{"compound": "reaction GaFI2⁺(g) → GaI2⁺(g) + F(g)", "method": "ωB97M-V//ωB97X-D3(BJ)", "remark": "not checked against measurements", "fragmentation energy at 0 K [eV]": 2.55}
{"compound": "an isolated pair of neutral W and Re atoms", "system": "lowest electronic state found, head-on collision, by centre-of-mass energy", "method": "scalar-relativistic PBE0", "remark": "not checked against measurements; lacks spin-orbit coupling, which matters here", "classical turning point at 1 eV [Å]": 1.716, "classical turning point at 3 eV [Å]": 1.666, "classical turning point at 10 eV [Å]": 1.554, "classical turning point at 30 eV [Å]": 1.400, "classical turning point at 100 eV [Å]": 1.189}